DD-PBE0 gives F_O in amorphous In-Ga-Zn-O (In:Ga:Zn = 2:1:2) (where the host O had one 1.90 Å bond to Ga and three bonds to Zn of 2.05, 2.05 and 2.05 Å) (remark: a learned potential made the glass; not checked against measurements; one site in one model) a ΔE_rxn of O vacancy filling (½F2 reference, charge 0 → +1, EF = EC, negative when favored) of -4.77 eV and a ΔE_rxn of O vacancy filling (½F2 reference, charge +2 → +1, EF = EC, negative when favored) of -4.56 eV.